rock salt MgO, B_Mg-V_O, charge +1, atom: Mg with 5 O at 2.01 to 2.15 Å and 1 B at 2.37 Å, 2.2 Å from the defect by DFT (r2SCAN) => ground-state Bader charge of Mg 1.65 e, shift in the QTAIM atomic charge of Mg from its value in the defect-free crystal -0.02 e
a-C:H (36% H) containing one added Mg atom, charge q = 0, average of all cells by DFT (r2SCAN) (remark: the glass is a bond-switching model) => Bader charge of Mg in the initial-state minimum before the hop 1.64 e, total magnetization at the starting point of the migration path 0.0 Bohr magnetons, nearest-neighbour distance of Mg in the initial state of migration 1.93 Å, strain energy of the glass in the initial state of migration 2.21 eV
PtAl₂ [Fm3̄m], Mg_Al defect by DFT (r2SCAN) => Mg Bader charge 1.59 e, magnetic moment on the Mg atom 0 Bohr magnetons, relaxation volume 3.7 Å3, closest Mg-Pt contact 2.63 Å, closest Mg-Al contact 2.97 Å
Ge(100)-(2×1), with one OH and one H on each dimer, and every OH on the same side of the row, Mg atom (in C5H5Mg; bonded to 5 C, and to 2 O of the surface) of the adsorbed product of the step O-H* + MgCp2 → O-Mg(C5H5)* + CpH, coverage 0.78 per nm² by r2SCAN on r2SCAN+rVV10 geometries (remark: the product may have lower forms) => ground-state Bader charge of Mg 1.67 e, QTAIM charge of Mg in the presence of the core hole, including the hole's charge 2.20 e, increase in the adsorbate's Bader electron population with the core hole (an overestimate of the charge transfer) 0.22
TaB2 [P6/mmm], Mg migration by the vacancy mechanism, on Ta's site, paired with a vacancy of Ta by DFT (r2SCAN) (remark: a structure wasn't relaxed in its final electronic state) => Bader atomic charge of magnesium in the transition-state configuration 1.70 e, Mg magnetic moment at the saddle point 0 Bohr magnetons, saddle-point relaxation volume 3.7 Å3, closest Mg-B contact in the saddle-point configuration 2.38 Å, closest Mg-Ta contact in the saddle-point configuration 3.05 Å
β-Ga₂O₃, Ge_Ga-Mg_Ga, charge 0, on the Ga site with 4 O at 1.84 to 1.87 Å and the Ga site with 6 O at 1.94 to 2.07 Å, atom: Mg with 6 O at 1.98 to 2.12 Å, part of the defect by DFT (r2SCAN) => ground-state Bader charge of Mg 1.69 e
hydroxylated bixbyite In₂O₃(111) surface with 3.4 bridging OH groups per nm², Mg atom (in C5H5Mg; bonded to 5 C, and to 2 O of the surface) of the adsorbed product of the step O-H* + MgCp2 → O-Mg(C5H5)* + CpH, adsorption density 0.56 nm⁻² by r2SCAN on r2SCAN+rVV10 geometries (remark: the product may have lower forms) => ground-state Bader charge of Mg 1.66 e, QTAIM charge of Mg in the presence of the core hole, including the hole's charge 2.19 e, increase in the adsorbate's Bader electron population with the core hole (an overestimate of the charge transfer) 0.22
zinc-blende InP [F-43m], Mg on In's site next to O on P's site, charge 0, atom: Mg with 1 O at 2.09 Å and 3 P at 2.57 Å, part of the defect by DFT (r2SCAN) => ground-state Bader charge of Mg 1.59 e
bare β-Si3N4(0001), Mg atom (in C5H5Mg; bonded to 2 C, and to 3 N and Si of the surface) of reacted MgCp2 (split into C5H5Mg (on N and Si) and C5H5 (on Si)), coverage 0.67 per nm² by r2SCAN on r2SCAN+rVV10 geometries (remark: the surface is metastable, as it has a lower form; other products may be lower) => ground-state Bader charge of Mg 1.64 e, QTAIM charge of Mg in the presence of the core hole, including the hole's charge 2.10 e, increase in the adsorbate's Bader electron population with the core hole (an overestimate of the charge transfer) 0.35
Mg on W's site in amorphous W39Si23N38, mean over sites by DFT (r2SCAN) (remark: a learned potential made the glass) => net Bader charge of Mg 1.65 e, volume assigned to magnesium by Bader partitioning of the charge density 5.3 Å3, local magnetic moment of Mg 0 Bohr magnetons, shortest Mg–X distance (X = any atom) 2.08 Å
Mo(110)/a-SiO₂/Mo(110) stack with 1.8 extra O atoms per nm², added Mg atom (bonded to 3 O at 1.84 to 1.99 Å; 3.2 Å into the amorphous SiO2 from the electrode's outer plane) at Mg on Si's site (3.2 Å into the amorphous SiO2 from the electrode's outer plane) in a stack by DFT (r2SCAN) (remark: one small model of the interface; the stack has a lower, rebuilt form; includes a wider rearrangement of the stack) => ground-state Bader charge of Mg 1.76 e, screening charge (electrons gained) on the core-hole atom in bands within roughly 1 eV of E_F 0.13
HfB₂ [P6/mmm], Mgᵢ diffusion by DFT (r2SCAN) => Bader atomic charge of magnesium in the transition-state configuration 1.46 e, Mg magnetic moment at the saddle point 0 Bohr magnetons, saddle-point relaxation volume 19.6 Å3, closest Mg-Hf contact in the saddle-point configuration 2.10 Å, closest Mg-B contact in the saddle-point configuration 2.11 Å